Calculated properties

[r2SCAN+D3(BJ)] TaWS2Te2 [Cm], sheet, 1 layer: cleavage energy = 0.52 J/m2
[DFT-PBEsol] cubic BaMg₄La [F4̄3m], neutral magnesium vacancy (VMg), 24-atom cell, μ_i = μ_i(pure element): formation energy = 1.12 eV